Calculated properties

Cu2InBS4 [I-4]; r2SCANh; formation energy -0.56 eV per atom
Hf5Ge2Si2 [Cmce]; r2SCAN; magnetic moment 0.00 μB per atom